DFT results

PET-OMAD-S (machine-learned potential) gives triclinic ordered Hf0.25Zr0.25Ti0.5O2 (P1) a mixing energy relative to HfTiO4 and ZrTiO4 in the P21 structure of 0.374 meV atom⁻¹.